Measurements on InP (zincblende, F-43m) find an electronic permittivity of 9.55. HSE06+D3 predicts that WZ InP has an electronic permittivity of 8.63, a lowest optical vibration at Γ of 52 cm⁻¹ and a highest vibration at Γ, with the longitudinal shift of 359 cm⁻¹.